{"compound": "Al4N3P", "space_group": "Cm, no. 8", "system": "shear strain of +0.75% between the [010] and [100] directions", "method": "HSE06", "remark": "without LO-TO splitting", "ω_max(Γ) [cm^-1]": 666}
{"compound": "GaIn2PSb2", "space_group": "P3m1, no. 156", "system": "in the unit cell of In2GaAsSb2", "method": "PBEsol", "remark": "without LO-TO splitting", "ω_max(Γ) [cm^-1]": 300}
{"compound": "Al4ZnSb4S", "space_group": "R3m, no. 160", "system": "shear strain of +2.25% between the [0001] and [1-100] directions", "method": "r2SCAN", "remark": "without LO-TO splitting", "ω_max(Γ) [cm^-1]": 438}
{"compound": "PbSi4C5", "space_group": "I-4, no. 82", "method": "PBEsol", "remark": "without LO-TO splitting", "ω_max(Γ) [cm^-1]": 808}
{"compound": "VNb2Ti", "space_group": "F-43m, no. 216", "method": "MACE-MPA-0 (machine-learned potential)", "remark": "without LO-TO splitting", "ω_max(Γ) [cm^-1]": 199}
{"compound": "Al2In2P3As", "space_group": "R3m, no. 160", "system": "in the unit cell of In2Ga2P3As", "method": "r2SCAN", "remark": "without LO-TO splitting", "ω_max(Γ) [cm^-1]": 441}
{"compound": "Ag5Zn", "space_group": "P-6m2", "method": "HSE06", "remark": "without LO-TO splitting", "ω_max(Γ) [cm^-1]": 180}
{"compound": "Sr2LiAsO", "space_group": "P4/mmm, no. 123", "method": "PBEsol+D3(BJ)", "remark": "without LO-TO splitting", "ω_max(Γ) [cm^-1]": 409}
{"compound": "VTlCs2Se4", "space_group": "I-42m, no. 121", "system": "ε_[110] = -1.5%, uniaxial", "method": "MACE-MPA-0+D3(BJ) (machine-learned potential)", "remark": "without LO-TO splitting", "ω_max(Γ) [cm^-1]": 362}
{"compound": "Ti3S5Se", "space_group": "Cm, no. 8", "system": "in the unit cell of Ge3S5Se", "method": "r2SCAN+rVV10", "remark": "without LO-TO splitting", "ω_max(Γ) [cm^-1]": 370}
{"compound": "Zr2Te", "space_group": "P-3m1", "method": "PBEsol", "remark": "without LO-TO splitting", "ω_max(Γ) [cm^-1]": 242}
{"compound": "AgCoTe4", "space_group": "P2/m, no. 10", "method": "LDA", "remark": "without LO-TO splitting", "ω_max(Γ) [cm^-1]": 244}
{"compound": "Ga5IrZr", "space_group": "P4/mmm, no. 123", "method": "PET-OMat-S (machine-learned potential)", "remark": "without LO-TO splitting", "ω_max(Γ) [cm^-1]": 239}
{"compound": "α-FeSi2", "system": "uniaxial strain ∥ [001]: +2%, transverse dimensions constant", "method": "HSEsol", "remark": "without LO-TO splitting", "ω_max(Γ) [cm^-1]": 550}
{"compound": "MgPdZn2", "space_group": "P4/mmm", "method": "HISS", "remark": "without LO-TO splitting", "ω_max(Γ) [cm^-1]": 291}
{"compound": "In4Ga3P3As4", "space_group": "R3m", "system": "-3% uniaxial strain along [0001]", "method": "r2SCAN", "remark": "without LO-TO splitting", "ω_max(Γ) [cm^-1]": 375}
{"compound": "Ga2In3P2Sb3", "space_group": "R3m, no. 160", "method": "r2SCAN", "remark": "without LO-TO splitting", "ω_max(Γ) [cm^-1]": 317}
{"compound": "In2NaCl3", "space_group": "Immm, no. 71", "method": "PBEsol", "remark": "without LO-TO splitting", "ω_max(Γ) [cm^-1]": 176}
{"compound": "AlPbP", "space_group": "R3m", "method": "SevenNet-0 (machine-learned potential)", "remark": "without LO-TO splitting", "ω_max(Γ) [cm^-1]": 419}
{"compound": "InGeTe2", "space_group": "R-3m, no. 166", "method": "PET-OMAD-S (machine-learned potential)", "remark": "without LO-TO splitting", "ω_max(Γ) [cm^-1]": 150}
{"compound": "K2MgSnTe4", "space_group": "I-42m", "method": "PBEsol", "remark": "without LO-TO splitting", "ω_max(Γ) [cm^-1]": 246}
{"compound": "Ca4Cu3AuGa2", "space_group": "Cm", "system": "+1% biaxial strain in the (001) plane", "method": "r2SCAN", "remark": "without LO-TO splitting", "ω_max(Γ) [cm^-1]": 206}
{"compound": "Al2BP3", "space_group": "P3m1, no. 156", "system": "1.5 GPa", "method": "PBEsol", "remark": "without LO-TO splitting", "ω_max(Γ) [cm^-1]": 712}
{"compound": "CaMg2Se3", "space_group": "Immm", "method": "PBEsol", "remark": "without LO-TO splitting", "ω_max(Γ) [cm^-1]": 250}